Simulation summary

Crystal & Symmetry & System & Method & non-dissociative CO2 adsorption energy with the RPBE functional [eV] \\
\hline
ErAsTe(101) slab & Pnma & - & RPBE & -0.17 \\
Ti4MoCo & Cmmm & (010) surface & RPBE & -3.05 \\
SrCd2As2(10-11) slab & P-3m1 & - & RPBE & -0.15 \\
LaZnAl(001) slab & C2/m & - & RPBE & -1.53 \\